Calculated properties

| Formula | Space group | Case | Method | Average DOS within approximately ±0.4 eV of the Fermi level [states/eV per atom] |
|---|---|---|---|---|
| SrIr2Si2 | I4/mmm | - | r2SCAN meta-GGA | 0.260 |
| Sr2Rh4GeSb3 | P-4m2 | - | r2SCAN+SOC | 0.599 |
| Y3IrRhPtZn3 | P3 | - | HSE06 hybrid DFT | 0.467 |
| HfTiSe2Te2 | P-3m1 | neutral Te vacancy, 54-atom cell | HSE06+D3(BJ) | 0.379 |